DFT results

According to SevenNet-0 (machine-learned potential), the neutral point defect Ni(Zn) in NiCu6Zn (space group P4/mmm) (32-atom supercell, referenced to the pure elements) has a formation energy of 0.37 eV. According to DFT (PBEsol), the neutral point defect Va(O) (next to 1 Si and 2 Ti) in HfTi2SiO8 (space group P2) (24-atom supercell, referenced to the pure elements) has a formation energy of 5.88 eV. According to OFR2, the neutral point defect Va(C) in Ti2VC (space group P6_3/mmc) (32-atom supercell, referenced to the pure elements) (remark: doubtful: it includes the strain energy of another functional's geometry) has a formation energy of 2.06 eV. According to SevenNet-l3i5 (machine-learned potential), the neutral point defect Va(Sb) in Ba2Mg2Sb2O (space group P6_3/mmc) (42-atom supercell, referenced to the pure elements) has a formation energy of 2.59 eV.